First-principles data

- orthorhombic ordered InTe0.75S0.25 (space group Fmm2, no. 42): PET-MAD-S 1.6 (machine-learned potential) (remark: doubtful: the cell and its end members may not have kept one structure) excess enthalpy over a mechanical mixture of I4/mcm InTe and I4/mcm InS 17.14 meV per atom